Computed values

1. ordered HgS0.25Se0.75 (Cm): PET-OMat-S+D3(BJ) (machine-learned potential) V/N 28.6 Å^3/atom
2. ordered Zr0.25Hf0.75C (Pmmm): DFT (PBEsol) bulk resistivity at room temperature 14.8 μΩ cm
3. ordered Sr0.5Ca0.5Cu (Fm-3m): PET-MAD-S 1.6 (machine-learned potential) B_0 36 GPa
4. NbMn (Pm-3m): SCAN+rVV10 ΔH_f -0.07 eV per atom